Computed values

We ran r²SCAN on [1-210](10-16) STGB of hcp Hf and found that its radius of the largest empty sphere, measured to the nearest atom center is 2.32 angstrom.